Computed values

Task: estimate the PET-OMat-S (machine-learned potential) result for tetragonal intermetallic AgNi3Al4 [P4/mmm, tetragonal].
Answer: c44 76.44 GPa, Poisson's ratio ν_H in the Hill approximation 0.320, longitudinal wave speed c_L in a polycrystal 5.826 km/s, transverse sound velocity v_t of the polycrystalline aggregate 2.999 km/s and θ_D^el 424.0 K